formula & symmetry & case & method & remark & total magnetization of the cell [Bohr magnetons] & largest local spin magnetic moment μ$_{spin}$ [Bohr magnetons] \\
\hline
Ti$_{3}$Co$_{3}$Ge$_{2}$Si & No. 189 & As on the Ge site, 25% As substitution & DFT-PBE & doubtful & 1.163 & 0.286 \\
ordered AlAs$_{0.5}$Sb$_{0.5}$ & No. 160 & neutral missing Al atom (next to 1 As and 3 Sb), 28-atom simulation cell & HSE03 & doubtful & 0.250 & 0.025 \\